At the r²SCAN+rVV10 level, SrSe₄Br₆ (space group P1̄) shows an electron effective mass for density of states calculations of 2.6 m0, a NC (300 K) of 1.1e+20 cm^-3, a gap to the next-higher conduction band of 0.04 eV, a hole effective mass of 2.2 m0, a mdh* of 3.8 m0 and a 300 K effective density of valence-band states NV of 1.8e+20 cm^-3.

At the r²SCAN+U level, KMn₆(P₃O₁₀)(P₂O₇)₂ (space group P2₁/m) shows a Néel temperature TN of 9.8 K, a molecular-field ordering temperature of 15 K, a Curie–Weiss temperature of -6.6 K, a magnon bandwidth W of 2.3 meV, a maximum spin wave speed c_max of 0.66 km/s and a spin-wave velocity along the slowest direction of 0.16 km/s.

At the r²SCAN+rVV10 level, ZrH₂Cl₆ (space group C2/c) shows a mean Bader basin volume V_Bader of Zr of 12.0 Å3, a mean Bader basin volume V_Bader of H of 4.1 Å3 and a mean Bader basin volume V_Bader of Cl of 31.3 Å3.

At the r²SCAN level, ordered AuGa₀.₅Al₁.₅ (space group P4̄m2) shows a per-atom electron population of the occupied Al(3p) states of 2.2 and an EF-referenced center of mass of the occupied Al 3p partial DOS of -3.94 eV.

According to r²SCAN, Y₆As₂PS₃ (space group C2/m) has an elastic stiffness constant C44 of 90.3 GPa, an elastic stiffness constant C55 of 50.6 GPa, an elastic stiffness constant C66 of 47.9 GPa, an elastic stiffness constant C15 of 20.0 GPa, an elastic stiffness constant C25 of -9.8 GPa and an elastic stiffness constant C35 of -6.9 GPa.

According to r²SCAN+rVV10, RbAgCu₂Cl₄ (space group I222) has a per-atom electron population of the occupied Rb(4p) states of 6.0, a barycentre of the filled part of the Rb 4p band referenced to the valence band edge Ev of -10.52 eV, a per-atom electron population of the occupied Ag(4d) states of 9.9, a barycentre of the filled part of the Ag 4d band referenced to the valence band edge Ev of -2.86 eV, a per-atom electron population of the occupied Cu(3d) states of 9.8 and a barycentre of the filled part of the Cu 3d band referenced to the valence band edge Ev of -1.32 eV.

According to r²SCAN, Rh3Zn2Ga (space group Cmmm) has an imaginary part of the dielectric constant due to interband transitions at 0.5 eV of 19, an imaginary part of the dielectric constant due to interband transitions at 0.75 eV of 13, an imaginary part of the dielectric constant due to interband transitions at 1 eV of 13, an imaginary part of the dielectric constant due to interband transitions at 1.25 eV of 12, an imaginary part of the dielectric constant due to interband transitions at 1.5 eV of 12 and an imaginary part of the dielectric constant due to interband transitions at 2 eV of 14.

According to r²SCAN+rVV10, C₂H₉Ag₂N₂S₃Sb (space group Pc) has a band gap pressure coefficient of -5.8 meV/GPa, a computed volume deformation potential of the band gap aV of 0.15 eV, a computed logarithmic volume derivative of the minimum direct bandgap of 1.32 eV and an inverse volume compressibility of 26.3 GPa.

At the r²SCAN level, NaTaS₃ (space group C2/c) shows an electric field gradient Vzz at Ta of 9.81 ×10²¹ V/m², an EFG asymmetry (Ta) of 0.88, a Ta NQCC (absolute value) of 752 MHz and a highest zero-field quadrupole resonance frequency of the Ta nuclei of 148 MHz.

According to r²SCAN, Mg₉InSn₂ (space group P4/mmm) has a per-atom electron population of the occupied Sn(5p) states of 4.2 and an EF-referenced center of mass of the occupied Sn 5p partial DOS of -2.75 eV.

According to r²SCAN+rVV10, SrPd₃Bi₃ (space group P6₃/m) has a Pd NQCC (absolute value) of 132 MHz, a highest zero-field quadrupole resonance frequency of the Pd nuclei of 36.9 MHz, an electric field gradient Vzz at Bi of -25.8 ×10²¹ V/m², an EFG asymmetry (Bi) of 0.36, a Bi NQCC (absolute value) of 263 MHz and a highest zero-field quadrupole resonance frequency of the Bi nuclei of 43.4 MHz.

At the r²SCAN level, GdPd3 (space group Pm-3m) shows an electric field gradient Vzz at Gd of 0.00 ×10²¹ V/m², an electric field gradient Vzz at Pd of -11.0 ×10²¹ V/m², an EFG asymmetry (Pd) of 0.00, a Pd NQCC (absolute value) of 175 MHz and a highest zero-field quadrupole resonance frequency of the Pd nuclei of 52.6 MHz.